crystal	symmetry	case	method	result
C1 Ta1	-	(110)-oriented film, thickness of about 8 Å, with substitution of the outermost Ta by Zr	DFT (r2SCAN)	mean nearest-neighbour distance 2.060 Å; height difference Δz between the highest and lowest atoms 6.921 Å; first-neighbor distance from a substitutional site to the film's host atoms 2.110 Å
La1 Lu1 N2	P4/mmm, tetragonal	(110)-oriented surface, thickness t = 7.5 Å	DFT (LDA)	mean nearest-neighbour distance 2.348 Å; film thickness (nucleus to nucleus) 5.248 Å; shortest nearest-neighbor distance 2.232 Å
ordered Mo0.75W0.25Si2	Immm, orthorhombic	(010)-oriented surface, thickness t = 11.7 Å	DFT (PBEsol)	mean nearest-neighbour distance 2.542 Å; film thickness (nucleus to nucleus) 10.21 Å; shortest nearest-neighbor distance 2.493 Å
Mn1 S2	Fd-3m, cubic	(001)-oriented surface, thickness t = 4.7 Å	DFT (PBEsol)	mean nearest-neighbour distance 2.151 Å; film thickness (nucleus to nucleus) 2.831 Å; shortest nearest-neighbor distance 2.124 Å
As1 Ni1 Rh1	P4/nmm, tetragonal	(100)-oriented surface, thickness t = 3.6 Å	DFT (PBEsol)	mean nearest-neighbour distance 2.389 Å; film thickness (nucleus to nucleus) 2.068 Å; shortest nearest-neighbor distance 2.377 Å
rutile MgF2	-	(110)-oriented surface, thickness t = 16.4 Å	DFT (PBEsol)	mean nearest-neighbour distance 1.965 Å; film thickness (nucleus to nucleus) 15.74 Å; shortest nearest-neighbor distance 1.903 Å
Al4 Ba1	I4/mmm, tetragonal	(100)-oriented surface, thickness t = 9.0 Å	DFT (PBEsol)	mean nearest-neighbour distance 2.835 Å; film thickness (nucleus to nucleus) 7.014 Å; shortest nearest-neighbor distance 2.647 Å
Al1 Cd1 In1 O4	R3m, rhombohedral	(11-20)-oriented surface, thickness t = 5.0 Å	DFT (PBE)	mean nearest-neighbour distance 1.958 Å; film thickness (nucleus to nucleus) 3.932 Å; shortest nearest-neighbor distance 1.776 Å
Hf2 S3 Se3 Sn1	Cm, monoclinic	two-dimensional (2D) nanosheet, 2-layer	PBE+D3(BJ)	mean nearest-neighbour distance 2.590 Å; height difference Δz between the highest and lowest atoms 9.401 Å; average layer-to-layer distance 6.015 Å
Ag	-	(001)-oriented surface, thickness t = 4.1 Å	DFT (PBEsol)	mean nearest-neighbour distance 2.827 Å; film thickness (nucleus to nucleus) 1.972 Å; shortest nearest-neighbor distance 2.827 Å
NbCoPb	F-43m	(110) surface, 4.2 Å film	DFT (PBEsol)	mean nearest-neighbour distance 2.414 Å; film thickness (nucleus to nucleus) 2.963 Å; shortest nearest-neighbor distance 2.265 Å
Nb1 Ru2 Ti1	-	(110)-oriented film, thickness of about 9 Å, with substitution of the outermost Ru by Ir	DFT (PBEsol)	mean nearest-neighbour distance 2.614 Å; height difference Δz between the highest and lowest atoms 6.780 Å; first-neighbor distance from a substitutional site to the film's host atoms 2.543 Å
ordered CoGe0.5Si0.5	P2_1, monoclinic	(001)-oriented surface, thickness t = 9.1 Å	DFT (PBE)	mean nearest-neighbour distance 2.299 Å; film thickness (nucleus to nucleus) 8.422 Å; shortest nearest-neighbor distance 2.225 Å
α′-CoFe	-	(110)-oriented surface, thickness t = 6.0 Å	DFT (PBE)	mean nearest-neighbour distance 2.427 Å; film thickness (nucleus to nucleus) 4.042 Å; shortest nearest-neighbor distance 2.388 Å
YScInN3	-	(010) film, about 7 Å thick (on the ordered crystal's own axes), with Ga for the outermost Y	DFT (PBE)	mean nearest-neighbour distance 2.207 Å; height difference Δz between the highest and lowest atoms 4.660 Å; first-neighbor distance from a substitutional site to the film's host atoms 2.100 Å
ordered Sc0.6Al0.4N	C2/m, monoclinic	(100)-oriented surface, thickness t = 8.8 Å	DFT (PBEsol)	mean nearest-neighbour distance 1.995 Å; film thickness (nucleus to nucleus) 7.601 Å; shortest nearest-neighbor distance 1.864 Å
Ag3 Ta1	Pm-3m, cubic	(111)-oriented surface, thickness t = 4.8 Å	DFT (PBE)	mean nearest-neighbour distance 2.709 Å; film thickness (nucleus to nucleus) 3.039 Å; shortest nearest-neighbor distance 2.709 Å
O2 Ti1	Pnma, orthorhombic	(010)-oriented surface, thickness t = 5.7 Å	DFT (PBE)	mean nearest-neighbour distance 1.822 Å; film thickness (nucleus to nucleus) 5.027 Å; shortest nearest-neighbor distance 1.815 Å
FeB-type HfSi	Pnma	(001) surface, 10.3 Å film	DFT (LDA)	mean nearest-neighbour distance 2.526 Å; film thickness (nucleus to nucleus) 9.374 Å; shortest nearest-neighbor distance 2.393 Å
Bi1 S1 Sb1 Te2	Pm, monoclinic	(010)-oriented surface, thickness t = 6.3 Å	DFT (PBEsol)	mean nearest-neighbour distance 2.723 Å; film thickness (nucleus to nucleus) 4.230 Å; shortest nearest-neighbor distance 2.390 Å
Al1 Ta1	P4/mmm, tetragonal	(110)-oriented surface, thickness t = 11.9 Å	DFT (PBEsol)	mean nearest-neighbour distance 2.783 Å; film thickness (nucleus to nucleus) 9.973 Å; shortest nearest-neighbor distance 2.739 Å
rock-salt TiN	Fm-3m	(110) surface, 8.9 Å film	DFT (PBEsol)	mean nearest-neighbour distance 2.032 Å; film thickness (nucleus to nucleus) 7.372 Å; shortest nearest-neighbor distance 1.975 Å
1T-PtSe2	P-3m1, trigonal	two-dimensional (2D) nanosheet, 2-layer	PBE+D3(BJ)	mean nearest-neighbour distance 2.518 Å; height difference Δz between the highest and lowest atoms 7.599 Å; average layer-to-layer distance 4.975 Å
ordered Mo0.5W0.5N	P-6m2, hexagonal	(11-20)-oriented surface, thickness t = 8.5 Å	DFT (r2SCAN)	mean nearest-neighbour distance 2.114 Å; film thickness (nucleus to nucleus) 7.046 Å; shortest nearest-neighbor distance 2.059 Å